First-principles data

an unsupported 8-cation-layer (101) slab cleaved from ferroelectric o-Hf0.5Zr0.5O2 (Pca21) (polar c axis, alternating Hf/Zr planes, 1 × (O → 2 Cl) per 37 Å² surface cell on each side) was studied in one-shot HSE06 on r2SCAN+rVV10 orbitals and geometries (remark: not checked against measurements; includes the effect of the field from its faces' net charge; the bare film is only metastable; it may have no barrier to the lower form; only metastable), where its total-energy change per oxygen atom of the bare film replaced by 2 Cl, with uptake of HCl and release of H2O (exothermic if negative) equals -2.579 eV.